Calculated properties

[LAK on r²SCAN geometries] amorphous oxide of Ga and Zn in the atomic ratio 1:2, O atom (neighbours Ga at 1.86 Å (which has 4 O), Zn at 1.91 Å (4 O), Zn at 1.93 Å (4 O); 2.41 Å from the defect) at interstitial H (charge -1; as H on metal; nearest metals Zn at 1.6 Å, Zn at 1.6 Å, Zn at 2.6 Å, Zn at 2.8 Å and Zn at 3.5 Å) (remark: such values missed their lab check; a learned potential made the glass; usually not the lowest form at this charge; includes a lasting rearrangement of the glass): C_Q (e²qQ/h) of ¹⁷O = 5.86 MHz, quadrupolar asymmetry = 0.34
[HSE06 on r²SCAN geometries] a-InGaZnO4 cooled at a rate of 270 × 10¹² K/s, O atom (bonded to 3 In and 1 Ga at 1.84 to 2.36 Å), no defects, quench #4 (remark: such values missed their lab check; a learned potential made the glass): C_Q (e²qQ/h) of ¹⁷O = 2.71 MHz
[LAK on r²SCAN geometries] amorphous In-Ga-Zn oxide (In:Ga:Zn = 1:3:6), O atom (bonded to 2 Ga; 3.77 Å from the defect) at an O vacancy holding one H (charge +1; as H on metal; the missing O was bonded to 2 Ga and 1 Zn; nearest metals Ga at 1.8 Å, Zn at 2.3 Å, Ga at 2.3 Å, Zn at 3.1 Å and Ga at 3.1 Å) (remark: such values missed their lab check; a learned potential made the glass; the sign means little, as η is near 1): C_Q (e²qQ/h) of ¹⁷O = 4.95 MHz
[r²SCAN with semicore states] amorphous phase of In-Ga-Zn-O with 3:1:2 cation stoichiometry, O atom (bonded to 1 In, 1 Ga and 1 Zn at 1.82 to 2.08 Å), no defects, quench #3 (remark: such values missed their lab check; a learned potential made the glass): C_Q (e²qQ/h) of ¹⁷O = 4.87 MHz
[LAK on r²SCAN geometries] amorphous phase of In-Ga-Zn-O with 2:2:1 cation stoichiometry, O atom (bonded to 1 In and 2 Ga at 1.82 to 2.13 Å), no defects, quench #8 (remark: such values missed their lab check; a learned potential made the glass): C_Q (e²qQ/h) of ¹⁷O = 4.97 MHz
[r2SCAN] amorphous phase of In-Ga-Zn-O with 2:1:1 cation stoichiometry, O atom (bonded to 1 In and 2 Ga; 2.73 Å from the defect) at interstitial H (charge +1; as a hydroxyl; nearest metals In at 2.6 Å, Ga at 2.6 Å, In at 2.6 Å, Ga at 2.6 Å and In at 2.9 Å) (remark: such values missed their lab check; a learned potential made the glass; includes a lasting rearrangement of the glass): C_Q (e²qQ/h) of ¹⁷O = 5.22 MHz, quadrupolar asymmetry = 0.59
[HSE06 on r²SCAN geometries] amorphous In-Ga-Zn oxide (In:Ga:Zn = 10:1:1), O atom (bonded to 4 In; 2.68 Å from the defect) at an O vacancy holding one H (charge -1; as H on metal; the missing O was bonded to 4 In; nearest metals In at 1.7 Å, In at 1.9 Å, In at 2.2 Å, In at 3.1 Å and In at 3.7 Å) (remark: such values missed their lab check; a learned potential made the glass; it may ionize in a larger cell; metals trap two of the electrons, and in HSE06 such forms are almost never as stable as charge +1): C_Q (e²qQ/h) of ¹⁷O = 1.54 MHz
[HSE06 on r²SCAN geometries] amorphous In-Ga oxide (In:Ga = 3:1), O atom (bonded to 3 In and 1 Ga; 3.62 Å from the defect) at interstitial H (charge -1; as H on metal; nearest metals In at 1.9 Å, In at 2.0 Å, In at 3.2 Å, In at 3.4 Å and In at 3.5 Å) (remark: such values missed their lab check; a learned potential made the glass; usually not the lowest form at this charge): C_Q (e²qQ/h) of ¹⁷O = -2.52 MHz
[LAK on r²SCAN geometries] amorphous oxide of In and Ga in the atomic ratio 1:1, O atom (of a hydroxyl; neighbours Ga at 1.90 Å (which has 4 O), Ga at 1.90 Å (4 O); H at 1.002 Å; 1.0 Å from the defect) at an O vacancy holding two H (charge +2; as one H on metal and a hydroxyl; the missing O was bonded to 1 In and 2 Ga; nearest metals In at 2.0 Å, Ga at 2.2 Å, Ga at 2.2 Å, Ga at 3.2 Å and In at 3.3 Å) (remark: such values missed their lab check; a learned potential made the glass; the structure isn't a minimum in HSE06): C_Q (e²qQ/h) of ¹⁷O = 5.75 MHz, quadrupolar asymmetry = 0.35
[r2SCAN] amorphous phase of In-Ga-Zn-O with 1:1:2 cation stoichiometry, O atom (bonded to 2 In, 1 Ga and 1 Zn; 2.25 Å from the defect) at interstitial H (charge +1; as a hydroxyl; nearest metals Ga at 2.3 Å, Zn at 2.4 Å, Zn at 2.5 Å, Zn at 2.6 Å and In at 3.1 Å) (remark: such values missed their lab check; a learned potential made the glass): C_Q (e²qQ/h) of ¹⁷O = 2.90 MHz, quadrupolar asymmetry = 0.76
[HSE06 on r²SCAN geometries] amorphous oxide of In and Zn in the atomic ratio 1:1, O atom (bonded to 3 In and 1 Zn at 1.97 to 2.22 Å), no defects, quench #3 (remark: such values missed their lab check; a learned potential made the glass): C_Q (e²qQ/h) of ¹⁷O = -1.95 MHz
[r2SCAN] amorphous phase of In-Ga-Zn-O with 4:1:1 cation stoichiometry, O atom (bonded to 3 In and 1 Ga; 3.12 Å from the defect) at interstitial H (charge -1; as a hydroxyl; nearest metals Ga at 2.5 Å, In at 2.6 Å, In at 2.7 Å, Ga at 2.8 Å and In at 3.1 Å) (remark: such values missed their lab check; a learned potential made the glass; metals trap two of the electrons, and in HSE06 such forms are almost never as stable as charge +1; includes a lasting rearrangement of the glass): C_Q (e²qQ/h) of ¹⁷O = -1.31 MHz, quadrupolar asymmetry = 0.74
[LAK on r²SCAN geometries] amorphous phase of In-Ga-Zn-O with 2:1:3 cation stoichiometry, O atom (bonded to 2 In and 2 Zn; 3.07 Å from the defect) at interstitial H (charge +1; as a hydroxyl; nearest metals Zn at 2.3 Å, Zn at 2.3 Å, Zn at 2.7 Å, Zn at 2.7 Å and Ga at 2.8 Å) (remark: such values missed their lab check; a learned potential made the glass): C_Q (e²qQ/h) of ¹⁷O = 3.04 MHz
[HSE06 on r²SCAN geometries] amorphous phase of In-Ga-Zn-O with 1:3:2 cation stoichiometry, O atom (neighbours Ga at 1.93 Å (which has 4 O), Ga at 1.96 Å (3 O), Ga at 2.01 Å (4 O), In at 2.41 Å (5 O); 2.36 Å from the defect) at an O vacancy (charge 0; the missing O was bonded to 3 Ga; nearest metals Ga at 1.4 Å, Ga at 1.7 Å, Ga at 2.1 Å, Ga at 3.5 Å and Ga at 3.5 Å) (remark: such values missed their lab check; a learned potential made the glass): C_Q (e²qQ/h) of ¹⁷O = -4.01 MHz, quadrupolar asymmetry = 0.34
[HSE06 on r²SCAN geometries] amorphous form of Ga2O3, O atom (bonded to 3 Ga; 3.89 Å from the defect) at interstitial H (charge -1; as a hydroxyl; nearest metals Ga at 2.2 Å, Ga at 2.7 Å, Ga at 3.0 Å, Ga at 3.2 Å and Ga at 3.3 Å) (remark: such values missed their lab check; a learned potential made the glass; metals trap two of the electrons, and in HSE06 such forms are almost never as stable as charge +1; includes a lasting rearrangement of the glass): C_Q (e²qQ/h) of ¹⁷O = 5.45 MHz
[LAK on r²SCAN geometries] amorphous oxide of Ga and Zn in the atomic ratio 1:1, O atom (bonded to 4 Zn; 3.54 Å from the defect) at an O vacancy (charge +2; the missing O was bonded to 1 Ga and 2 Zn; nearest metals Ga at 1.8 Å, Zn at 2.1 Å, Zn at 2.2 Å, Ga at 3.2 Å and Zn at 3.5 Å) (remark: such values missed their lab check; a learned potential made the glass): C_Q (e²qQ/h) of ¹⁷O = -2.07 MHz
[HSE06 on r²SCAN geometries] amorphous phase of In-Ga-Zn-O with 5:1:3 cation stoichiometry, O atom (bonded to 3 In and 1 Zn; 3.07 Å from the defect) at interstitial H (charge -1; as a hydroxyl; nearest metals In at 2.5 Å, In at 2.6 Å, In at 2.6 Å, In at 2.7 Å and Zn at 3.4 Å) (remark: such values missed their lab check; a learned potential made the glass; it may ionize in a larger cell; metals trap two of the electrons, and in HSE06 such forms are almost never as stable as charge +1; includes a lasting rearrangement of the glass): C_Q (e²qQ/h) of ¹⁷O = 1.97 MHz
[r2SCAN] amorphous oxide of In and Ga in the atomic ratio 1:2, O atom (neighbours Ga at 1.83 Å (which has 4 O), Ga at 1.98 Å (4 O), In at 2.08 Å (6 O); 3.77 Å from the defect) at interstitial H (charge -1; as H on metal; nearest metals Ga at 1.8 Å, In at 1.9 Å, In at 2.7 Å, Ga at 2.9 Å and Ga at 3.4 Å) (remark: such values missed their lab check; a learned potential made the glass; usually not the lowest form at this charge): C_Q (e²qQ/h) of ¹⁷O = 5.46 MHz, quadrupolar asymmetry = 0.72
[LAK on r²SCAN geometries] amorphous phase of In-Ga-Zn-O with 5:1:6 cation stoichiometry, O atom (bonded to 1 In and 3 Zn; to 1 In and 2 Zn without the defect; 3.29 Å from the defect) at interstitial H (charge -1; as H on metal; nearest metals In at 1.9 Å, In at 1.9 Å, In at 2.8 Å, Zn at 3.0 Å and Zn at 3.2 Å) (remark: such values missed their lab check; a learned potential made the glass; usually not the lowest form at this charge): C_Q (e²qQ/h) of ¹⁷O = 4.11 MHz
[HSE06 on r²SCAN geometries] amorphous In-Ga-Zn oxide (In:Ga:Zn = 1:2:1), O atom (bonded to 1 Ga and 3 Zn; 2.78 Å from the defect) at interstitial H (charge -1; as H on metal; nearest metals Zn at 1.7 Å, In at 2.0 Å, In at 2.6 Å, Zn at 3.0 Å and Ga at 3.1 Å) (remark: such values missed their lab check; a learned potential made the glass; usually not the lowest form at this charge; the sign means little, as η is near 1): C_Q (e²qQ/h) of ¹⁷O = 1.93 MHz
[HSE06 on r²SCAN geometries] amorphous In-Ga-Zn oxide (In:Ga:Zn = 1:1:4), O atom (bonded to 1 In and 3 Zn; 3.18 Å from the defect) at an O vacancy (charge +2; the missing O was bonded to 1 In, 1 Ga and 1 Zn; nearest metals Ga at 1.9 Å, In at 2.1 Å, Zn at 2.3 Å, Zn at 3.2 Å and Zn at 3.3 Å) (remark: such values missed their lab check; a learned potential made the glass; includes a lasting rearrangement of the glass): C_Q (e²qQ/h) of ¹⁷O = -2.89 MHz
[r2SCAN] amorphous In-Ga-Zn oxide (In:Ga:Zn = 2:1:2), O atom (bonded to 1 In, 1 Ga and 1 Zn; 3.20 Å from the defect) at an O vacancy holding one H (charge +1; as H on metal; the missing O was bonded to 2 Ga and 1 Zn; nearest metals Ga at 1.8 Å, Zn at 2.1 Å, Ga at 2.3 Å, Zn at 2.9 Å and In at 3.2 Å) (remark: such values missed their lab check; a learned potential made the glass): C_Q (e²qQ/h) of ¹⁷O = 4.05 MHz, quadrupolar asymmetry = 0.81
[LAK on r²SCAN geometries] amorphous phase of In-Ga-Zn-O with 4:2:3 cation stoichiometry, O atom (bonded to 3 In and 1 Zn; 3.47 Å from the defect) at interstitial H (charge -1; as a hydroxyl; nearest metals In at 2.6 Å, In at 2.8 Å, Zn at 2.8 Å, In at 2.9 Å and Zn at 3.0 Å) (remark: such values missed their lab check; a learned potential made the glass; it may ionize in a larger cell; metals trap two of the electrons, and in HSE06 such forms are almost never as stable as charge +1): C_Q (e²qQ/h) of ¹⁷O = 2.59 MHz